formula	symmetry	functional	net magnetization [μB per atom]
BiSc7In24S48	R3	r²SCANh	0.00